r²SCAN predicts that LuAsSe (space group Pnma) has an E_f of -1.5 eV atom⁻¹.
r²SCAN+rVV10 gives LiHS (lithium hydrosulfide) (space group Pmc21) an E_f of -0.9 eV atom⁻¹. Experimentally, LiHS (phase not stated) has a formation enthalpy of -60.1 kcal/mol (298 K).
r²SCAN+U gives FeMoO(PO4) (space group Pnma) an E_f of -2.1 eV atom⁻¹.
r²SCAN+rVV10 predicts that Pd3Cl8 (space group C2/m) has an E_f of -0.6 eV atom⁻¹.
HSEsol gives Li2SrAs2 (space group P21/m) an E_f of -0.9 eV atom⁻¹.
r²SCAN+rVV10 gives MgB2O(OH)6 (space group P42/n) an E_f of -1.9 eV atom⁻¹.
PBE predicts that Nb3B8 (space group Fmmm) has an E_f of -0.6 eV atom⁻¹.
r²SCAN gives Li2TiV2O5 (space group C2/m) an E_f of -2.7 eV atom⁻¹.
r²SCAN predicts that CsIrO4 (space group Pnma) has an E_f of -1.0 eV atom⁻¹.
r²SCAN gives BaSi5PN9 (space group Cm) an E_f of -1.2 eV atom⁻¹.
r²SCAN+rVV10 predicts that Ba2AuBi6 (space group Fm-3m) has an E_f of -0.5 eV atom⁻¹.
r²SCAN predicts that OsCl5 (osmium pentachloride) (space group C2/m) has an E_f of -0.6 eV atom⁻¹.